DFT results

| Crystal | Space group | Theory | Result | measured |
|---|---|---|---|---|
| tetragonal thallium indium diselenide | I4/mcm | MS2 | computed E_gap 0.75 eV | band gap = 1.22 eV (single crystal, 300 K, indirect) |
| Al (aluminum) | - | LAK | lattice constant a 3.982 Å | a = 4.049 Å (298 K) |